Crystal  Space group  Functional  Remark  Direction-averaged hole mass m<sub>h</sub> (harmonic mean) [m₀]
ZnCd2Te3  Cmc21  DFT-PBEsol  -  0.188
Cs<sub>2</sub>ScCoBr<sub>6</sub>  P-3m1, No. 164  DFT-r2SCAN  doubtful  1.857
TiMnPtAl  F-43m, No. 216  DFT-PBEsol  doubtful: the gap is so narrow that the bands may be inverted  0.292
vanadyl phosphate  P4/nmm, No. 129  DFT (LDA)  doubtful: it relaxed to a cell whose proportions differ from the given one's by over 8%  1.654